DFT results

Within DFT (PBEsol), the monoclinic Nb₅Se₂S₂(001) surface (#12) (13.8 Å thick film) is found to have a work function of 3.59 eV.

Within DFT (LDA), a neutral N interstitial in delta-MoN (P63mc) (32-atom cell, N-rich) (remark: doubtful: it includes the strain energy of another functional's geometry) is found to have a formation energy of 6.35 eV.

Within DFT (LDA), an ultrathin sheet of trigonal Hf₃ZrS₄Se₄ (#156) (2-layer) (remark: doubtful) is found to have an electron affinity of 5.47 eV.

A (11-20) slab of rosiaite (PbSb₂O₆) (10.8 Å thick film) was studied in CHGNet 0.3.0 (machine-learned potential), where its surface energy equals 0.74 J/m2.

The point defect Li_Au in monoclinic AuCu₃Sn₄ (#12) (on 1 of 4 sublattice sites) was studied in DFT (r2SCAN), where its density of states within about 0.4 eV of the Fermi level equals 0.324 states/eV per atom.

Within HSE06@PBE, a sheet of PbCdTe2 (R3m) (2 layers) (remark: doubtful: the k-mesh, or the interpolation on it, may be too coarse) is found to have a theoretical smallest direct gap of 1.393 eV.

Within DFT (PBE), tetragonal PdZnAl₄ (#97) (remark: without LO-TO splitting) is found to have a highest zone-center phonon of 309 cm-1.

Within DFT (PBE), Nb2S5 (C2) is found to have a theoretical smallest direct gap of 0.777 eV.

Within DFT (LDA), the point defect Cd_In in hexagonal InS (#194) (on 1 of 16 sublattice sites) (remark: doubtful: the moment doesn't fit the electron count, so bands are partly filled on this k-mesh) is found to have a theoretical widest gap near the Fermi level of 0.331 eV and a theoretical gap between filled and empty levels of 0.000 eV. In experiments on undoped InS (orthorhombic, Pnnm), the band gap is 1.9 eV.

the Ge-III(001) surface (hydrogen-terminated film, 7.1 Å thick) was studied in DFT (PBE), where its electron affinity equals 3.75 eV.

Within DFT (r2SCAN), the point defect W_Ta in tetragonal TaNb₃CN₃ (#99) (on 1 of 4 sublattice sites) is found to have a density of states within about 0.4 eV of the Fermi level of 0.391 states/eV per atom.

the tetragonal HfTiN₂(110) surface (#123) (4.3 Å thick film) was studied in DFT (PBEsol), where its density of states within about 0.2 eV of the Fermi level equals 0.510 states/eV per atom.